Within r2SCAN-L, Pd3Ni3AgAu2In6 (R3) (remark: doubtful: it includes the strain energy of another functional's geometry) is found to have a mixing enthalpy with respect to P3m1 PdNiAuIn₂ and P3m1 PdNiAgIn₂ of 0.695 meV/atom. An I_Te center (site 2 of 2) in a sheet of Mo₅S₇SeTe₂ (16.7% I) was studied in r2SCAN+rVV10, where its M_tot per cell equals 1 Bohr magnetons and its max. atomic spin moment ms equals 0.564 Bohr magnetons. Within SevenNet-0 (machine-learned potential), CoNi₄ (R3̄m, no. 166) is found to have a single-crystal elastic constant C44 of 61.23 GPa, a Poisson's ratio (Voigt–Reuss–Hill average) of 0.342, a vL (polycrystal) of 5.737 km s⁻¹, a polycrystalline shear wave velocity of 2.814 km s⁻¹ and an elastic-constant Debye temperature TD of 424.9 K. A B_C center (next to 4 Hf and 2 Zr) in HfZr₂C₃ (I4/mmm, no. 139) (1 in 15) was studied in HSE06 hybrid DFT, where its near-Fermi-level density of states (DOS, window half-width ≈ 0.4 eV) equals 0.150 states/eV per atom. A neutral Sc vacancy in Sc2CoGa (P4/mmm) (32-atom cell) was studied in HSE06 hybrid DFT, where its near-Fermi-level density of states (DOS, window half-width ≈ 0.4 eV) equals 0.342 states/eV per atom, its spin polarization around the Fermi energy equals 30.45 %, its M_tot per cell equals 7.984 Bohr magnetons and its max. atomic spin moment ms equals 1.748 Bohr magnetons. Within WC, the CdZn₄S₂Te₃ (010) surface (Cm, no. 8) (6.2 Å film) (remark: doubtful: it includes the strain energy of another functional's geometry) is found to have a surface energy per unit area of 0.42 J m⁻². the Sr₂MnO₃Cl (100) surface (P4/nmm, no. 129) (5.8 Å film) was studied in HSE06 hybrid DFT, where its net magnetization equals 0.57 μ_B/atom. A film with its surfaces parallel to the (001) planes of Ag₄Cu₅ (about 12 Å thick ({531} on the underlying cubic axes), with Al for the outermost Ag) was studied in HSE06 hybrid DFT, where its electron work function equals 4.27 eV.